Within r²SCAN+rVV10, monoclinic SnTi2S6 in C2/m, no. 12 (at the lattice parameters of SnTi2Se6) is found to have a mean nearest-neighbour (NN) spacing of 2.438 Å and an avg. NN distance at the S site (3 neighbors) of 2.521 Å.
PtCu2Zn3 in P4/mmm (on the lattice of PtAu2Zn3) was studied in r²SCAN, where its mean nearest-neighbour (NN) spacing equals 2.709 Å and its avg. NN distance at the Cu site (12 neighbors) equals 2.785 Å.
monoclinic RbAsS2 in Cc, no. 9 ((010) plane strained biaxially by +2%, remaining dimensions unchanged) was studied in r²SCAN, where its mean nearest-neighbour (NN) spacing equals 2.482 Å, its minimum first-shell coordination distance d_min of Rb equals 3.278 Å and its distance from rubidium to the furthest atom in its first coordination sphere equals 3.728 Å.
tetragonal Mg2NaAlTe4 in I-42m, no. 121 (at the lattice parameters of Mg2AgAlTe4) was studied in r²SCAN, where its mean nearest-neighbour (NN) spacing equals 2.680 Å and its avg. NN distance at the Na site (4 neighbors) equals 2.929 Å.
Within r²SCAN, L12 Ni3Co ((001) plane strained biaxially by +2.4%, remaining dimensions unchanged) (remark: doubtful: the cells may be in different spin or electronic states, so their differences needn't come from the stated change) is found to have a mean nearest-neighbour (NN) spacing of 2.496 Å and a minimum first-shell coordination distance d_min of Co of 2.496 Å.
MoAu in Pmmn (on the lattice of TaAu) was studied in r²SCAN, where its mean nearest-neighbour (NN) spacing equals 2.785 Å and its avg. NN distance at the Mo site (12 neighbors) equals 2.907 Å.
tetragonal BeAu2SiTe4 in I-4, no. 82 (at the lattice parameters of BeAg2SiTe4) was studied in r²SCAN, where its mean nearest-neighbour (NN) spacing equals 2.561 Å and its avg. NN distance at the Au site (4 neighbors) equals 2.757 Å.
Within HSE06, rhombohedral NaPt2S3 in R-3m, no. 166 (at the lattice parameters of NaPt2Se3) is found to have a mean nearest-neighbour (NN) spacing of 2.513 Å and an avg. NN distance at the S site (3 neighbors) of 2.383 Å.
Within r²SCAN, tetragonal Zr2SiGeO8 in I-4m2, no. 119 ((110) plane strained biaxially by +2%, remaining dimensions unchanged) is found to have a mean nearest-neighbour (NN) spacing of 1.778 Å, a minimum first-shell coordination distance d_min of Zr of 2.134 Å and a distance from zirconium to the furthest atom in its first coordination sphere of 2.365 Å.
Within r²SCAN, hexagonal Zn4InGaO7 in P63/mmc, no. 194 ((0001) plane strained biaxially by +2.4%, remaining dimensions unchanged) is found to have a mean nearest-neighbour (NN) spacing of 1.992 Å, a minimum first-shell coordination distance d_min of Zn of 1.980 Å and a distance from zinc to the furthest atom in its first coordination sphere of 2.031 Å.
Within r²SCAN, rhombohedral Zr2CO in R3m, no. 160 (at the lattice parameters of Ti2CO) is found to have a mean nearest-neighbour (NN) spacing of 2.128 Å and an avg. NN distance at the Zr site (6 neighbors) of 2.161 Å.
cubic Ca2CuSi in Fm-3m, no. 225 (at the lattice parameters of Ca2AgSi) was studied in r²SCAN, where its mean nearest-neighbour (NN) spacing equals 3.133 Å and its avg. NN distance at the Cu site (8 neighbors) equals 3.133 Å.